orthorhombic IrFe3 (Pmmn) by DFT (PBEsol) (remark: doubtful) => bulk elastic modulus 236 GPa
trigonal Rh9TaNp2 (P-3m1) by DFT (PBEsol) => bulk elastic modulus 249 GPa
orthorhombic PtZr2Si2 (Immm) by DFT (PBEsol) => bulk elastic modulus 178 GPa
orthorhombic V3Nb3C4 (Amm2) by HSE06 hybrid DFT => bulk elastic modulus 285 GPa
tetragonal Co2NbTi3 (P4/mmm) by DFT (PBEsol) => bulk elastic modulus 176 GPa
TaMoN2 (P2) by PET-OMAD-S (machine-learned potential) => bulk elastic modulus 330 GPa
monoclinic Co2Ti3ZrGe2 (Pm) by PET-OMat-S (machine-learned potential) => bulk elastic modulus 140 GPa
ZrCu2Ga (P63/mmc) by PET-OMat-S (machine-learned potential) => bulk elastic modulus 122 GPa